DFT results

r2SCAN meta-GGA run on La3Al2Ge4 (space group C2/m) finished: bare Drude plasma energy = 3.67 eV, minimum principal-axis bare plasma energy ħω_p,min = 2.93 eV, lowest volume plasmon energy Ep = 13.95 eV, plasmonic figure of merit −ε′/ε″ at 633 nm = 0.46, solar absorptance of an opaque sample = 41 %, VLT (10 nm film) = 35 %
r2SCAN meta-GGA run on NiLuGe₃ (space group Cmmm) finished: bare Drude plasma energy = 4.32 eV, minimum principal-axis bare plasma energy ħω_p,min = 2.57 eV, lowest volume plasmon energy Ep = 16.84 eV, solar absorptance of an opaque sample = 44 %, VLT (10 nm film) = 21 %, width of the energy range where the principal components of Re ε differ in sign = 0.00 eV
r2SCAN meta-GGA run on Pd6Zn2P (space group P-62m) finished: bare Drude plasma energy = 4.46 eV, minimum principal-axis bare plasma energy ħω_p,min = 4.20 eV, lowest volume plasmon energy Ep = 14.99 eV, plasmonic figure of merit −ε′/ε″ at 633 nm = 0.32, solar absorptance of an opaque sample = 37 %, VLT (10 nm film) = 32 %
r2SCAN meta-GGA run on Ga₂In₂La (space group I4/mmm) finished: bare Drude plasma energy = 5.30 eV, minimum principal-axis bare plasma energy ħω_p,min = 4.88 eV, lowest volume plasmon energy Ep = 12.26 eV, plasmonic figure of merit −ε′/ε″ at 633 nm = 0.09, solar absorptance of an opaque sample = 33 %, VLT (10 nm film) = 17 %
r2SCAN meta-GGA run on SnGa₃Mg₃ (space group P6₃/m) finished: bare Drude plasma energy = 5.77 eV, minimum principal-axis bare plasma energy ħω_p,min = 5.31 eV, lowest volume plasmon energy Ep = 13.17 eV, plasmonic figure of merit −ε′/ε″ at 633 nm = 1.2, solar absorptance of an opaque sample = 17 %, VLT (10 nm film) = 10 %
r2SCAN meta-GGA run on YTi5 (space group P-62m) finished: bare Drude plasma energy = 2.04 eV, minimum principal-axis bare plasma energy ħω_p,min = 1.88 eV, lowest volume plasmon energy Ep = 9.12 eV, solar absorptance of an opaque sample = 41 %, VLT (10 nm film) = 16 %, width of the energy range where the principal components of Re ε differ in sign = 0.00 eV
r2SCAN meta-GGA run on PdIrY₂ (space group P4/mmm) finished: bare Drude plasma energy = 5.65 eV, minimum principal-axis bare plasma energy ħω_p,min = 5.50 eV, lowest volume plasmon energy Ep = 10.83 eV, plasmonic figure of merit −ε′/ε″ at 633 nm = 0.60, solar absorptance of an opaque sample = 39 %, VLT (10 nm film) = 44 %
r2SCAN+U run on HfFeSr₂O₆ (space group P4/mmm) finished: bare Drude plasma energy = 2.13 eV, minimum principal-axis bare plasma energy ħω_p,min = 1.64 eV, lowest volume plasmon energy Ep = 1.19 eV, width of the transparency window above the plasmon = 0.67 eV, solar absorptance of an opaque sample = 79 %, VLT (10 nm film) = 82 %
r2SCAN meta-GGA run on IrRhY₂ (space group Fm3̄m) finished: bare Drude plasma energy = 4.06 eV, lowest volume plasmon energy Ep = 10.84 eV, plasmonic figure of merit −ε′/ε″ at 633 nm = 0.81, solar absorptance of an opaque sample = 37 %, VLT (10 nm film) = 46 %, average interband dielectric loss factor ε″ over the 800–2500 nm band = 46
r2SCAN meta-GGA run on Ir2Zn5Ga (space group Immm) finished: bare Drude plasma energy = 5.07 eV, minimum principal-axis bare plasma energy ħω_p,min = 3.43 eV, lowest volume plasmon energy Ep = 16.04 eV, plasmonic figure of merit −ε′/ε″ at 633 nm = 0.15, solar absorptance of an opaque sample = 43 %, VLT (10 nm film) = 32 %
r2SCAN meta-GGA run on InAg₂Ca₃ (space group Cmmm) finished: bare Drude plasma energy = 4.30 eV, minimum principal-axis bare plasma energy ħω_p,min = 3.60 eV, lowest volume plasmon energy Ep = 6.90 eV, plasmonic figure of merit −ε′/ε″ at 633 nm = 1.1, solar absorptance of an opaque sample = 31 %, VLT (10 nm film) = 53 %
r2SCAN+rVV10 run on NiLa₂Te (space group R3̄m) finished: bare Drude plasma energy = 2.12 eV, minimum principal-axis bare plasma energy ħω_p,min = 1.47 eV, lowest volume plasmon energy Ep = 13.26 eV, solar absorptance of an opaque sample = 57 %, VLT (10 nm film) = 34 %, width of the energy range where the principal components of Re ε differ in sign = 0.00 eV
r2SCAN meta-GGA run on RhCa₃ (space group Pnma) finished: bare Drude plasma energy = 2.62 eV, minimum principal-axis bare plasma energy ħω_p,min = 2.32 eV, lowest volume plasmon energy Ep = 8.53 eV, plasmonic figure of merit −ε′/ε″ at 633 nm = 0.36, solar absorptance of an opaque sample = 42 %, VLT (10 nm film) = 40 %
r2SCAN meta-GGA run on Zn₆Ti₂Sc (space group P6/mmm) finished: bare Drude plasma energy = 3.89 eV, minimum principal-axis bare plasma energy ħω_p,min = 2.91 eV, lowest volume plasmon energy Ep = 14.76 eV, solar absorptance of an opaque sample = 45 %, VLT (10 nm film) = 26 %, width of the energy range where the principal components of Re ε differ in sign = 0.00 eV
r2SCAN meta-GGA run on Hf3TiSb2As2 (space group P3m1) finished: bare Drude plasma energy = 2.33 eV, minimum principal-axis bare plasma energy ħω_p,min = 1.88 eV, lowest volume plasmon energy Ep = 18.64 eV, solar absorptance of an opaque sample = 48 %, VLT (10 nm film) = 26 %, width of the energy range where the principal components of Re ε differ in sign = 0.00 eV
r2SCAN meta-GGA run on Sn₃Pt₂MgSr₂ (space group Cm) finished: bare Drude plasma energy = 3.49 eV, minimum principal-axis bare plasma energy ħω_p,min = 2.91 eV, lowest volume plasmon energy Ep = 12.38 eV, solar absorptance of an opaque sample = 46 %, VLT (10 nm film) = 30 %, width of the energy range where the principal components of Re ε differ in sign = 0.00 eV
r2SCAN+rVV10 run on Ca4YSe5 (space group I4/mmm) finished: bare Drude plasma energy = 2.56 eV, minimum principal-axis bare plasma energy ħω_p,min = 0.84 eV, lowest volume plasmon energy Ep = 1.27 eV, interband transition threshold = 3.49 eV, width of the transparency window above the plasmon = 2.22 eV, solar absorptance of an opaque sample = 73 %
r2SCAN meta-GGA run on Pt₂Y₅Sb (space group I4/mcm) finished: bare Drude plasma energy = 1.95 eV, minimum principal-axis bare plasma energy ħω_p,min = 1.87 eV, lowest volume plasmon energy Ep = 12.60 eV, plasmonic figure of merit −ε′/ε″ at 633 nm = 0.22, solar absorptance of an opaque sample = 47 %, VLT (10 nm film) = 42 %
r2SCAN meta-GGA run on In₄Rh₂Y₃ (space group P6̄) finished: bare Drude plasma energy = 3.30 eV, minimum principal-axis bare plasma energy ħω_p,min = 2.50 eV, lowest volume plasmon energy Ep = 13.00 eV, solar absorptance of an opaque sample = 46 %, VLT (10 nm film) = 23 %, width of the energy range where the principal components of Re ε differ in sign = 0.00 eV
r2SCAN meta-GGA run on Ga₇CuCa₂ (space group P4̄m2) finished: bare Drude plasma energy = 5.01 eV, minimum principal-axis bare plasma energy ħω_p,min = 2.32 eV, lowest volume plasmon energy Ep = 13.50 eV, solar absorptance of an opaque sample = 39 %, VLT (10 nm film) = 15 %, width of the energy range where the principal components of Re ε differ in sign = 0.13 eV
r2SCAN meta-GGA run on Zr4AuC2P (space group P-6m2) finished: bare Drude plasma energy = 3.01 eV, minimum principal-axis bare plasma energy ħω_p,min = 1.67 eV, lowest volume plasmon energy Ep = 17.12 eV, solar absorptance of an opaque sample = 47 %, VLT (10 nm film) = 38 %, width of the energy range where the principal components of Re ε differ in sign = 0.00 eV
r2SCAN+rVV10 run on BiSc5Te4 (space group Immm) finished: bare Drude plasma energy = 4.32 eV, minimum principal-axis bare plasma energy ħω_p,min = 3.94 eV, lowest volume plasmon energy Ep = 16.84 eV, solar absorptance of an opaque sample = 56 %, VLT (10 nm film) = 55 %, width of the energy range where the principal components of Re ε differ in sign = 0.00 eV
r2SCAN meta-GGA run on SnAuBa₂ (space group P2₁/m) finished: bare Drude plasma energy = 2.13 eV, minimum principal-axis bare plasma energy ħω_p,min = 1.46 eV, lowest volume plasmon energy Ep = 9.36 eV, solar absorptance of an opaque sample = 56 %, VLT (10 nm film) = 39 %, width of the energy range where the principal components of Re ε differ in sign = 0.06 eV
r2SCAN meta-GGA run on InAu₂Ho₂ (space group P4/mbm) finished: bare Drude plasma energy = 4.08 eV, minimum principal-axis bare plasma energy ħω_p,min = 3.09 eV, plasmonic figure of merit −ε′/ε″ at 633 nm = 0.63, solar absorptance of an opaque sample = 38 %, VLT (10 nm film) = 36 %, average interband dielectric loss factor ε″ over the 800–2500 nm band = 39
r2SCAN meta-GGA run on Zn₄Sr₅ (space group C2/m) finished: bare Drude plasma energy = 3.07 eV, minimum principal-axis bare plasma energy ħω_p,min = 2.16 eV, lowest volume plasmon energy Ep = 9.92 eV, plasmonic figure of merit −ε′/ε″ at 633 nm = 1.3, solar absorptance of an opaque sample = 31 %, VLT (10 nm film) = 53 %
r2SCAN meta-GGA run on Sn₅Ni₂Sc₄ (space group P2/m) finished: bare Drude plasma energy = 4.12 eV, minimum principal-axis bare plasma energy ħω_p,min = 3.32 eV, lowest volume plasmon energy Ep = 14.55 eV, plasmonic figure of merit −ε′/ε″ at 633 nm = 0.19, solar absorptance of an opaque sample = 38 %, VLT (10 nm film) = 21 %
r2SCAN meta-GGA run on Rh₂HfSc (space group P4/mmm) finished: bare Drude plasma energy = 5.85 eV, minimum principal-axis bare plasma energy ħω_p,min = 4.71 eV, lowest volume plasmon energy Ep = 11.90 eV, plasmonic figure of merit −ε′/ε″ at 633 nm = 0.30, solar absorptance of an opaque sample = 43 %, VLT (10 nm film) = 46 %
r2SCAN+rVV10 run on PdTe₅ (space group P2/m) finished: bare Drude plasma energy = 5.12 eV, minimum principal-axis bare plasma energy ħω_p,min = 2.22 eV, lowest volume plasmon energy Ep = 17.66 eV, plasmonic figure of merit −ε′/ε″ at 633 nm = 0.96, solar absorptance of an opaque sample = 24 %, VLT (10 nm film) = 22 %
r2SCAN meta-GGA run on Au₆AgCu₂ (space group C2/m) finished: bare Drude plasma energy = 7.96 eV, minimum principal-axis bare plasma energy ħω_p,min = 7.43 eV, plasmonic figure of merit −ε′/ε″ at 633 nm = 1.7, solar absorptance of an opaque sample = 21 %, VLT (10 nm film) = 47 %, width of the energy range where the principal components of Re ε differ in sign = 0.00 eV
r2SCAN meta-GGA run on HfGaS (space group P4/nmm) finished: bare Drude plasma energy = 4.89 eV, minimum principal-axis bare plasma energy ħω_p,min = 1.38 eV, lowest volume plasmon energy Ep = 19.65 eV, solar absorptance of an opaque sample = 50 %, VLT (10 nm film) = 37 %, width of the energy range where the principal components of Re ε differ in sign = 0.39 eV
r2SCAN meta-GGA run on Sr4MgTi3O12 (space group Im-3m) finished: bare Drude plasma energy = 2.04 eV, lowest volume plasmon energy Ep = 1.22 eV, width of the transparency window above the plasmon = 2.30 eV, solar absorptance of an opaque sample = 77 %, VLT (10 nm film) = 96 %, average interband dielectric loss factor ε″ over the 800–2500 nm band = 1.3
r2SCAN meta-GGA run on SnIn₄Zn₃Ba₂ (space group P4̄m2) finished: bare Drude plasma energy = 4.14 eV, minimum principal-axis bare plasma energy ħω_p,min = 2.68 eV, lowest volume plasmon energy Ep = 10.71 eV, plasmonic figure of merit −ε′/ε″ at 633 nm = 0.07, solar absorptance of an opaque sample = 39 %, VLT (10 nm film) = 20 %